Within HSE06+D3(BJ), a near-interface Mo vacancy in the amorphous HfO2/monolayer MoS2 stack (depth 3.0 Å in the MoS2 monolayer from interface 1, 6 S neighbours) (remark: one site in one model; one charge is only metastable; the carrier is trapped on other atoms nearby; not converged with the cell's size; this method missed its lab check) is found to have a vertical level above valence band of monolayer MoS2 (charge -2 to -3) of 2.41 eV, a relaxation energy after the vertical transition (charge -2 to -3) of 0.27 eV, a vertical level above valence band of monolayer MoS2 (charge -3 to -2) of 2.01 eV, a relaxation energy after the vertical transition (charge -3 to -2) of 0.14 eV and a mass-weighted displacement ΔQ between the charge states (-2/-3) of 1.7 amu^½ Å.